First-principles data

1. free-standing (100) slab of polar orthorhombic (Pca21) ZrO2 with 6 cation layers, polar axis c, at +1.5% biaxial strain, bare: r2SCAN+rVV10 (remark: not checked against measurements; it may have no barrier to the lower form; only metastable; the k-mesh can miss a band edge) electron affinity from the bulk CBM, averaged over both surfaces 3.37 eV
2. a free-standing (001) film of 8 cation layers cut from monoclinic (P21/c) Hf0.5Zr0.5O2, Hf and Zr in alternate planes, with 2 × (O replaced by 2 F) on each face per 27 Å² cell: one-shot HSE06 on r2SCAN+rVV10 orbitals and geometries (remark: not checked against measurements; the k-mesh can miss a band edge) electron affinity E_ea of the termination with the higher vacuum energy, using the bulk conduction band edge 4.69 eV, bulk-referenced electron affinity (lower-vacuum-level side) 4.61 eV
3. a free-standing (001) film of 10 cation layers cut from rutile (P42/mnm) TiO2, bare: one-shot HSE06 on r2SCAN+rVV10 orbitals and geometries (remark: not checked against measurements; one-shot gaps come out too wide in this compound; the k-mesh can miss a band edge) E_vac − E_CBM averaged over both faces 2.83 eV, theoretical VBM–CBM gap (counting any surface states) 4.15 eV
4. free-standing HfO2 slab (parent phase: tetragonal P42/nmc, orientation: (100), cation layers: 7), indexed on a 3.6 × 3.6 × 5.2 Å cell, bare: r2SCAN+rVV10 (remark: not checked against measurements; the k-mesh can miss a band edge) electron affinity from the bulk CBM, averaged over both surfaces 1.01 eV
5. a free-standing (001) film of 6 cation layers cut from rutile (P42/mnm) GeO2, bare: one-shot HSE06 on r2SCAN+rVV10 orbitals and geometries (remark: not checked against measurements; the k-mesh can miss a band edge) electron affinity from the bulk CBM, averaged over both surfaces 4.54 eV
6. (11-20) slab in vacuum with 6 cation layers cleaved from bulk wurtzite ZnO (space group P6_3mc), bare: r2SCAN+rVV10 (remark: not checked against measurements; the k-mesh can miss a band edge) electron affinity from the bulk CBM, averaged over both surfaces 5.12 eV
7. 5-cation-layer CeO2(111) slab (fluorite, Fm-3m) in vacuum, with 1 × (O replaced by 2 F) on each face per 51 Å² cell: r2SCAN+rVV10 (remark: not checked against measurements; the k-mesh can miss a band edge) electron affinity from the bulk CBM, averaged over both surfaces 5.65 eV
8. free-standing (110) film of 11 cation layers cut from zinc blende (F-43m) GaN, indexed on a 4.5 × 4.5 × 4.5 Å cell, bare: one-shot HSE06 on r2SCAN+rVV10 orbitals and geometries (remark: not checked against measurements; the k-mesh can miss a band edge) electron affinity from the bulk CBM, averaged over both surfaces 3.73 eV